DFT results

Compound; Symmetry; Case; Theory; Remark; Result; measured
MoSTe; -; sheet, -2% biaxial strain in its plane; DFT (r2SCAN); -; "total energy per atom referenced to zero strain 12.05 meV per atom; avg. in-plane σ_2D (tension > 0) -2.954 N/m"; -
VSnS4; -; sheet; hybrid DFT (HSE06); -; net magnetization 0.17 μ_B/atom; -
2H-WSe2; P63/mmc; +1% biaxial strain in the (0001) plane, other dimensions held; DFT (LDA); -; static ε_r 13.1; unstrained WSe2 (P63/mmc): static permittivity 9 (along c)
α-CsPbI3; Pm-3m; at 2 GPa; DFT (LDA); -; lowest zone-center optical phonon frequency (negative if imaginary) -35.78 cm-1; -
Sr2TiNbO6; P4/mmm; +2.4% uniaxial strain along [001], other dimensions held; DFT (PBEsol); -; "avg. NN distance r_NN 2.141 Å; shortest Nb nearest-neighbour distance 1.982 Å; maximum first-shell Nb–neighbour separation r_max 2.032 Å"; -
InSbSe2Te; R3m; -; r²SCAN+D3(BJ); -; lowest zone-center optical phonon frequency (negative if imaginary) 42.16 cm-1; -
cubic diamond (carbon); -; -0.5% uniaxial strain along [110]; r²SCAN+D3(BJ); -; static ε_r 5.8; unstrained C (cubic, Fd-3m): static permittivity 5.7
RuIrO4; Cmmm; -0.8% biaxial strain in the (010) plane; DFT (r2SCAN); -; strain along the (010) plane normal 0.406 %; -
MgCo2O3; P3m1; -; CHGNet 0.3.0 (machine-learned potential); not the ground state; bulk modulus B 97 GPa; -
TiSnSe4; -; 2D sheet; PBE+SOC; -; computed energy gap 0.00 eV; -
Sn2Si4C5Ge; P3m1; -1.5% biaxial strain in the (0001) plane; PET-OMat-S (machine-learned potential); -; "total energy per atom referenced to zero strain 5.425 meV per atom; mean in-plane stress (negative in compression) -4.136 GPa"; -
Al3Sn; Pm-3n; -; DFT (r2SCAN); doubtful; density of states within about 0.2 eV of the Fermi energy 0.556 states/eV per atom; -
VCo2Ge; Fm-3m; at 12 GPa; DFT (PBEsol); -; "length of lattice vector a 5.599 Å; crystal density 9.134 g/cm^3; avg. NN distance r_NN 2.425 Å; shortest Ge nearest-neighbour distance 2.425 Å; maximum first-shell Ge–neighbour separation r_max 2.425 Å; relative volume variation -4.729 %"; -
delta-iron selenide; -; -0.75% biaxial strain in the (0001) plane; DFT (LDA); -; "density of states within about 0.2 eV of the Fermi energy 1.208 states/eV per atom; avg. Fermi velocity v_F 2.678 10⁵ m/s; spin polarization near the Fermi level -44.08 %; maximum spin magnetic moment on a single atom 2.012 μB"; -
ordered W0.5Mo0.5Te2; P-6m2; +1.5% biaxial strain in the (0001) plane; rev-vdW-DF2; doubtful; electron effective mass 0.79 mₑ; -
SnZnS2; R-3m; +2% uniaxial strain along [0001]; DFT (LDA); -; V/N 23.5 A^3/atom; -
zirconium nitride (ZrN); P63/mmc; +0.5% uniaxial strain along [0001]; DFT (r2SCAN); -; "density of states within about 0.2 eV of the Fermi energy 0.270 states/eV per atom; total energy per atom referenced to zero strain 0.510 meV per atom; uniaxial stress σ (positive in tension) 2.600 GPa"; -
NbW2MoSe8; Pmm2; -0.75% biaxial strain in the (010) plane; PBE+D3(BJ); doubtful: the average over energy may be far from the value at the Fermi level itself, and can even change the other way; density of states within about 0.4 eV of the Fermi energy 0.269 states/eV per atom; -
antimony trisulfide (Sb2S3); R-3m; -; PET-OMAD-S+D3(BJ) (machine-learned potential); without LO-TO splitting; maximum zone-center phonon frequency (no LO-TO splitting) 293 cm-1; -
hexagonal gallium nitride; -; +1.2% biaxial strain in the (11-20) plane; DFT (PBEsol); -; "lowest zone-center optical phonon frequency (negative if imaginary) 136.8 cm-1; average high-frequency dielectric constant 5.968; zero-frequency electronic refractive index (directional average) 2.443"; "unstrained GaN (hexagonal, P63mc): electronic permittivity 5.35 (298 K); unstrained GaN (wurtzite, P63mc): refractive index 2.4 (at 555 nm, 300 K)"
InGaSSe; -; sheet; DFT (PBEsol); -; E_vac − E_CBM 4.26 eV; -
NbWMo2S8; Pmm2; -2% uniaxial strain along [010]; rev-vdW-DF2; -; "maximum first-shell Nb–neighbour separation r_max 2.453 Å; average lateral strain 0.090 %"; -
strontium cerate (SrCeO3); P3m1; -1.5% biaxial strain in the (0001) plane; DFT (r2SCAN); -; "total energy per atom referenced to zero strain 5.425 meV per atom; mean in-plane stress (negative in compression) -3.862 GPa"; -
Fe2Pt2PdNi; Cm; +1.2% uniaxial strain along [100]; DFT (LDA); -; "maximum first-shell Pt–neighbour separation r_max 2.657 Å; average lateral strain -0.385 %"; -